{"compound": "clean Ru(0001) surface", "system": "C atom (in C7H9Ru; bonded to H, 2 C and Ru; one of 4 alike) of the adsorbed product of the step Ru(EtCp)2 → Ru(EtCp)* + EtCp*, areal coverage of 0.99 per square nanometer", "method": "PBEsol ΔSCF on r2SCAN+rVV10 geometries", "remark": "not checked against measurements; the product may have lower forms", "core-level C 1s binding-energy shift (relative to C bonded to H, 2 C and Ru in gaseous Ru(EtCp)2, the lower in binding energy of 2 such, after adding the adsorbate-free surface's work function) [eV]": -0.27}
{"compound": "α-cristobalite SiO2(101) with 4.9 single silanols per nm²", "system": "C atom (in C6H17HfN2O2; bonded to 3 H and N; one of 2 alike) of the adsorbed product of the step O-Hf(NEtMe)3* + H2O2 → O-Hf(NEtMe)2(OOH)* + HNEtMe (earlier: Hf(NEtMe)4 binds at O-H and loses NEtMe as HNEtMe), coverage 0.61 per nm²", "method": "r2SCAN ΔSCF on r2SCAN+rVV10 geometries", "remark": "not checked against measurements; the product may have lower forms", "core-level shift of C 1s, referenced to C bonded to 3 H and N in isolated Hf(NEtMe)4, mean of 4 such atoms [eV]": -0.17, "ground-state (initial-state) contribution to the C 1s binding-energy shift relative to C bonded to 3 H and N in gaseous Hf(NEtMe)4, averaged over 4 such atoms [eV]": 0.15, "ΔEFS for C 1s relative to C bonded to 3 H and N in gaseous Hf(NEtMe)4, mean of 4 such atoms [eV]": -0.32}
{"compound": "bare monoclinic ZrO2(-111)", "system": "C atom (bonded to H and 3 F) of intact adsorbed CHF3, coverage 0.75 per nm²", "method": "PBEsol ΔSCF on r2SCAN+rVV10 geometries", "remark": "not checked against measurements; less sure, as electrons probably drifted into a level that the hole pulls down", "C 1s core-level shift relative to C bonded to H and 3 F in gas-phase CHF3 [eV]": -1.30}
{"compound": "SiO2/4H-SiC(11-20) stack", "system": "C atom (bonded to 4 Si at 1.85 to 1.94 Å; 3.1 Å from the defect's centre; 3.8 Å into the 4H-SiC from the interface) at a C vacancy (charge +2; 6.9 Å into the 4H-SiC from the interface) in a stack", "method": "PBEsol ΔSCF on HSE06 geometries", "remark": "atoms' shifts narrowly missed their lab check; one small model of the interface", "ΔBE (C 1s, same atom, with defect minus without) [eV]": 0.84, "initial-state contribution to the C 1s core-level shift relative to the same atom without the defect [eV]": 1.03, "final-state contribution to the C 1s core-level shift relative to the same atom without the defect [eV]": -0.19}